When a complex of interstitial H and a Li dopant on a Mg site in rock salt MgO (defect charge 0, Cs point symmetry) is calculated with PBEsol at r2SCAN's lattice, the bond length H-O (at the defect) is 0.996 Å, the distance H···O (to the nearest acceptor that the defect's H faces) is 1.94 Å and the bond length Li-H (at the defect) is 1.732 Å.